Calculated properties

## orthorhombic Ga2CrO5 (space group Pnnm)
r²SCAN+U results
magnetic moment: 0.00 μB per atom

## MnP-type FeAs (space group Pnma)
r²SCAN+rVV10 results
magnetic moment: 0.00 μB per atom

## orthorhombic Ba3RuP3 (space group Pnma)
r2SCAN meta-GGA results
magnetic moment: 0.00 μB per atom

## Co(IO3)4 (space group P21)
r²SCAN+U results
remark: the magnetic order is undecided
magnetic moment: 0.06 μB per atom

## tetragonal Ba2Ru2ZnSb4 (space group P4mm)
r2SCAN meta-GGA results
magnetic moment: 0.00 μB per atom

## FeGaGe2 (space group P-3m1)
r2SCAN meta-GGA results
remark: the magnetic order is undecided
magnetic moment: 0.56 μB per atom

## Sc3WN5 (space group Pnma)
r2SCAN meta-GGA results
magnetic moment: 0.00 μB per atom

## monoclinic CrIrSi2 (space group P2_1/c)
r2SCAN meta-GGA results
magnetic moment: 0.00 μB per atom